Computed values

With PBE, we obtain for Li2H2OS in Pm a cell length a of 3.521 Å, a b-axis lattice constant of 3.664 Å, a c-axis lattice parameter of 5.340 Å, a density ρ of 1.550 g/cm^3, an average nearest-neighbor distance of 1.421 Å and an angle β between the conventional lattice vectors a and c of 96.19 deg.

With PBEsol, we obtain for titanium nickel germanide (TiNiGe2) in Pmn21 (uniaxial strain ε = -1.5% along [100]) a cell length a of 3.814 Å, a b-axis lattice constant of 5.832 Å, a c-axis lattice parameter of 5.140 Å, a density ρ of 7.315 g/cm^3, an average nearest-neighbor distance of 2.433 Å and a d_min(Ti–first shell) of 2.553 Å.